Simulation summary

* Bi3 S6 Sb1, 2D slab: PBEsol mean nearest-neighbour distance 2.710 Å, thickness t measured between outermost atomic centres 6.574 Å, cell parameter a 3.954 Å, lattice constant b 6.872 Å, mean distance between the S site and its first-shell neighbors 2.819 Å